Computed values

a-Si-La-Mg-K-O (cation ratio Si:La:Mg:K = 75:11:8:6) was studied in r2SCAN+rVV10 (remark: a learned potential made the glass), where its Cahill-Pohl minimum thermal conductivity at 300 K equals 0.97 W/mK, its glass-limit thermal conductivity from Cahill's formula for T ≫ ΘD equals 1.1 W/mK, its speed of sound (longitudinal) equals 5.35 km/s and its S-wave velocity equals 3.13 km/s.
amorphous Ge48Se38Te14 was studied in r2SCAN+rVV10 (remark: a learned potential made the glass; its conductivities tend to be high), where its Cahill-Pohl minimum thermal conductivity at 300 K equals 0.34 W/mK, its glass-limit thermal conductivity from Cahill's formula for T ≫ ΘD equals 0.34 W/mK, its speed of sound (longitudinal) equals 2.69 km/s and its S-wave velocity equals 1.48 km/s.
amorphous Zr33Si31Ti19Hf17 oxide was studied in r2SCAN+rVV10 (remark: a learned potential made the glass), where its Cahill-Pohl minimum thermal conductivity at 300 K equals 1.0 W/mK, its glass-limit thermal conductivity from Cahill's formula for T ≫ ΘD equals 1.2 W/mK, its speed of sound (longitudinal) equals 5.50 km/s and its S-wave velocity equals 2.97 km/s.
Within r2SCAN+rVV10, amorphous tin-selenium (8 at.% Sn and 92 at.% Se) (remark: a learned potential made the glass; its conductivities tend to be high) is found to have a Cahill-Pohl minimum thermal conductivity at 300 K of 0.23 W/mK, a glass-limit thermal conductivity from Cahill's formula for T ≫ ΘD of 0.24 W/mK, a speed of sound (longitudinal) of 2.03 km/s and a S-wave velocity of 1.09 km/s.
amorphous Si60Mg40 oxide was studied in r2SCAN+rVV10 (remark: a learned potential made the glass), where its Cahill-Pohl minimum thermal conductivity at 300 K equals 1.2 W/mK, its glass-limit thermal conductivity from Cahill's formula for T ≫ ΘD equals 1.4 W/mK, its speed of sound (longitudinal) equals 6.33 km/s and its S-wave velocity equals 3.58 km/s.
amorphous indium-selenium (13 at.% In and 87 at.% Se) was studied in r2SCAN+rVV10 (remark: a learned potential made the glass; its conductivities tend to be high), where its Cahill-Pohl minimum thermal conductivity at 300 K equals 0.26 W/mK, its glass-limit thermal conductivity from Cahill's formula for T ≫ ΘD equals 0.26 W/mK, its speed of sound (longitudinal) equals 2.18 km/s and its S-wave velocity equals 1.16 km/s.
a-Si₃Te₅S₂ was studied in r2SCAN+rVV10 (remark: a learned potential made the glass; its conductivities tend to be high), where its Cahill-Pohl minimum thermal conductivity at 300 K equals 0.24 W/mK, its glass-limit thermal conductivity from Cahill's formula for T ≫ ΘD equals 0.24 W/mK, its speed of sound (longitudinal) equals 2.17 km/s and its S-wave velocity equals 1.17 km/s.
Within r2SCAN+rVV10, a-Hf-Al-Zn-O (cation ratio Hf:Al:Zn = 49:40:11) (remark: a learned potential made the glass) is found to have a Cahill-Pohl minimum thermal conductivity at 300 K of 1.1 W/mK, a glass-limit thermal conductivity from Cahill's formula for T ≫ ΘD of 1.2 W/mK, a speed of sound (longitudinal) of 5.41 km/s and a S-wave velocity of 2.86 km/s.
Within r2SCAN+rVV10, a-IGZO (Ga:In:Zn = 39:39:22) (remark: a learned potential made the glass) is found to have a Cahill-Pohl minimum thermal conductivity at 300 K of 0.94 W/mK, a glass-limit thermal conductivity from Cahill's formula for T ≫ ΘD of 1.0 W/mK, a speed of sound (longitudinal) of 5.11 km/s and a S-wave velocity of 2.56 km/s.
a-ZrTiO₄ was studied in r2SCAN+rVV10 (remark: a learned potential made the glass), where its Cahill-Pohl minimum thermal conductivity at 300 K equals 1.2 W/mK, its glass-limit thermal conductivity from Cahill's formula for T ≫ ΘD equals 1.4 W/mK, its speed of sound (longitudinal) equals 6.37 km/s and its S-wave velocity equals 3.26 km/s.
a-Hf-Al-Ta-O (cation ratio Hf:Al:Ta = 59:24:17) was studied in r2SCAN+rVV10 (remark: a learned potential made the glass), where its Cahill-Pohl minimum thermal conductivity at 300 K equals 0.97 W/mK, its glass-limit thermal conductivity from Cahill's formula for T ≫ ΘD equals 1.1 W/mK, its speed of sound (longitudinal) equals 5.03 km/s and its S-wave velocity equals 2.62 km/s.
Within r2SCAN+rVV10, amorphous tin-arsenic-antimony-selenium (8 at.% Sn, 18 at.% As, 11 at.% Sb and 63 at.% Se) (remark: a learned potential made the glass; its conductivities tend to be high) is found to have a Cahill-Pohl minimum thermal conductivity at 300 K of 0.26 W/mK, a glass-limit thermal conductivity from Cahill's formula for T ≫ ΘD of 0.27 W/mK, a speed of sound (longitudinal) of 2.22 km/s and a S-wave velocity of 1.20 km/s.